At the HSE06 level, Zr₂TiHfO₈ in P1̄, triclinic ((001) in-plane biaxial strain of +3%, no out-of-plane cell relaxation) shows a calculated smallest direct gap of 3.857 eV.
According to PBEsol, ordered Al₀.₈₇₅Ga₀.₁₂₅N in P3m1, trigonal has a calculated smallest direct gap of 3.471 eV.